Simulation summary

Formula & Space group & Case & Theory & Remark & Result \\
\hline
otherwise H-covered Si(001)-2×1 & - & reaction GeH3SiH3(g) → GeH3* + SiH3* (dissociative adsorption) at the two atoms of one dimer (bare Si and bare Si), 2.36 nm² cell & transition-state theory on RPBE//r2SCAN+rVV10 & r2SCAN+rVV10 missed its lab check on barriers; a lower path may exist & base-10 logarithm of the forward reaction rate (s⁻¹ per vacant site) for the gaseous reactant at 1 Torr and 400 °C -5.5; base-10 logarithm of the forward reaction rate (s⁻¹ per vacant site) for the gaseous reactant at 1 Torr and 600 °C -3.8; base-10 logarithm of the forward reaction rate (s⁻¹ per vacant site) for the gaseous reactant at 1 Torr and 800 °C -2.6; base-10 logarithm of the forward reaction rate (s⁻¹ per vacant site) for the gaseous reactant at 1 Torr and 1000 °C -1.8 \\
silicon carbide & P6₃mc & Nb substituting for Si at the C-core basal-plane 90° Shockley partial, 4H polytype, Burgers vector 1/3⟨1-100⟩, line along ⟨11-20⟩, glide plane (0001), core structure: glide set, with the double-period reconstruction, one defect per 12.3 Å of line & DFT (r2SCAN) & this method missed its lab check in Si; an electronic state is unsure & defect–dislocation binding energy at midgap EF, q = -1 at the core and q = +1 in the bulk, positive for attraction 1.52 eV; dislocation binding energy of the defect with charge +1, positive if attractive 0.94 eV; dislocation binding energy of the defect with charge 0, positive if attractive 1.52 eV; dislocation binding energy of the defect with charge -1, positive if attractive 3.13 eV \\
gaseous PdCp2 & - & name: bis(cyclopentadienyl)palladium & ωB97X-D3(BJ) & a ground state's spin is unsure & center-to-ligand Pd-C separation 2.367 Å; angle between the Pd–Cp centroid vectors 180 deg \\
HfZrO4 & Pc & Al on Zr's site next to interstitial H, net spin 0 μB at charge 0 and 1 μB at charge -1 & hybrid DFT (HSE06) & one charge is never the lowest (negative U); from an extrapolated curve; such barriers missed their lab check, and real ones can be far lower & classical barrier to electron trapping by the defect in charge state 0, from configuration-coordinate curves 0.14 eV; nonradiative electron capture barrier in the Marcus approximation, charge state 0 before capture 0.15 eV \\
vacant Al site close to the coherent, pseudomorphic Al₀.₅Ga₀.₅N/GaN(0001) interface & - & Al₀.₅Ga₀.₅N side, 4.1 Å from interface 1, adjacent GaN (0001) with Ga polarity, 4 N bonded site & hybrid DFT (HSE06) & one site in one model; this method missed its lab check & vertical charge transition level above the GaN VBM (charge 0 → -1) 2.04 eV; ionic relaxation energy in charge state -1 after a vertical transition from charge state 0 0.65 eV; vertical charge transition level above the GaN VBM (charge -1 → 0) 0.85 eV; ionic relaxation energy in charge state 0 after a vertical transition from charge state -1 0.54 eV; total mass-weighted displacement, 0/-1 1.9 amu^½ Å \\
amorphous In-Ga oxide (In:Ga = 2:1) & - & O atom (bonded to 2 In and 2 Ga; 2.51 Å from the defect) at interstitial H (charge -1; as H on metal; nearest metals In at 1.9 Å, In at 2.0 Å, In at 2.3 Å, Ga at 3.2 Å and In at 3.3 Å) & DFT (r2SCAN) & not checked against measurements; a learned potential made the glass; usually not the lowest form at this charge; without the cell's charged background, about 0.2 eV higher per unit of positive charge; with the core hole its sign may differ & initial-state ΔBE(O 1s) vs. the O mean in the defect-free film 0.46 eV; initial-state O 1s core-level binding energy shift relative to the same atom in the defect-free structure -0.32 eV \\
aqueous conversion of [Ru(C2H8N2)3]³⁺ (octahedral, doublet, ligand bound by 6 amine N) to [Ru(C2H8N2)2(C2H9N2)(OH)]³⁺ (octahedral, doublet, ligand bound by 5 amine N, protonated at amine N) & - & balanced by liquid water; ligand, in any protonation state: ethylenediamine & r2SCAN-D4/SMD//B3LYP-D4 with no outer waters & not checked against measurements & change in standard Gibbs free energy at 25 °C 19.2 kJ mol⁻¹ \\
zinc-blende GaSb & F-43m & Ag on Ga's site & r2SCAN+rVV10 & - & QTAIM charge of the Ag atom with the defect in the -1 charge state -0.19 e; QTAIM charge of the Ag atom with the defect in the -2 charge state -0.21 e \\
2H-molybdenum disulfide & - & (Nb_Mo–F_S) defect complex, 2H polytype, at the measured lattice, charge 0, atom: F with 2 Mo at 2.21 Å, 1 Nb at 2.22 Å and 1 S at 2.82 Å, part of the defect & r2SCAN ΔSCF & such values missed their lab check, which had only other elements & F 1s core-level binding energy shift relative to substitutional F on the S site in charge state -1 2.22 eV; initial-state F 1s binding-energy shift with respect to the F_S defect with charge -1 1.99 eV; F 1s XPS shift due to final-state effects (referenced to fluorine substituting for sulfur in the -1 charge state) 0.23 eV \\
gas-phase dissociative electron attachment e⁻ + NiCpF → NiCp + F⁻ & - & - & CCSD(T)//ωB97X-D3(BJ) & not checked against measurements & minimum energy thermochemically required for the reaction at 0 K 1.90 eV \\
ScF₃(100) surface at a six-coordinate site & - & reaction Sc(HCOO)2* + F* → Sc vacancy + ScF(HCOO)2(g) at a top Sc atom (originally bonded to 6 F), in-plane supercell area: 1.62 nm2 & r2SCAN+rVV10 & not checked against measurements; includes a rearrangement of the surface; the vacancy's form may be peculiar to r2SCAN+rVV10 & desorption energy (E_des) of the etch product 5.02 eV \\
H-terminated Ge(111) (one H per surface Ge atom) & - & etch step (*Ge)GeH3 → *GeH + GeH2(g) (GeH2 leaving), lateral cell size: 1.25 nm² & r2SCAN+rVV10 & this method missed its lab check on desorption & reaction energy to separated products 2.42 eV \\